Crystal & Case & Theory & Remark & Mean ICOHP prior to modification of the retained back-bonds to O and W neighbours, for surface W later bound to 1 newly introduced F [eV] & ICOHP averaged over the intact back bonds from surface W carrying 1 added F to its O and W neighbors, after modification [eV] \\
\hline
(2×1) O/W(110) surface (1/2 ML O in 3-fold hollows) with an additional 21.2 adsorbed F per nm² & A = 1.13 nm² per surface cell & r2SCAN+rVV10 & a rebuilt layer, which a real surface needn't reach; from a provisional projection & -2.60 & -2.64 \\